Simulation summary

tetragonal KPN₂ (I-42d) was studied in DFT-r2SCAN, where its r²SCAN energy gap without spin-orbit interaction equals 4.43 eV.
B2 strontium sulphide was studied in DFT-r2SCAN, where its r²SCAN energy gap without spin-orbit interaction equals 2.21 eV. In experiments on SrS (Fm-3m), the band gap is 4.1 eV (298 K).